Calculations on the product complex for the gas-phase ligand-exchange reaction IrH3F3 + AlH3 → IrH4F2 + AlH2F (quartet) with ωB97X-D3(BJ) yield an interatomic distance R(Ir-F) for the bond cleaved during the reaction of 3.90 Å, a Mayer bond order of the Ir–F bond broken in the reaction of 0.00, an interatomic distance R(Al-H) for the bond cleaved during the reaction of 3.61 Å, a Mayer bond order of the Al–H bond broken in the reaction of 0.00, a d(Ir–H) for the bond formed by the reaction of 1.63 Å and a Mayer bond index of the Ir-H bond that the reaction creates of 0.81.
With ωB97X-D3(BJ), we obtain for the gas-phase ligand exchange IrH3F3 + BH3 → IrH4F2 + BH2F (remark: a species has a lower, rearranged form; a species is a high-lying quartet, not what would really form) a distance between the Ir and F atoms of the reacting bond in the first reactant of 1.91 Å, a Mayer bond order of the first reactant's reacting iridium–fluorine bond of 0.81 and a q(Ir) (Hirshfeld, reactant 1) of 0.54 e.